| Formula | Space group | Functional | Strongest infrared line [cm-1] | Strongest infrared line's intensity [km/mol] | Total infrared intensity [km/mol] | Highest polar longitudinal frequency [cm-1] |
|---|---|---|---|---|---|---|
| Sr3As4 | Fdd2 | r2SCAN+rVV10 and r2SCAN | 149 | 205 | 1250 | 239 |
| calcium silver fluoride Ca2AgF6 | P-1, #2 | r2SCAN and HSE06 | 331 | 547 | 2364 | 495 |
| Ag2TiTe3O12 | C2/m, #12 | r²SCAN | 662 | 3601 | 19517 | 825 |
| CsZnBP2O8 | P-1, #2 | r²SCAN | 1026 | 2107 | 9255 | 1233 |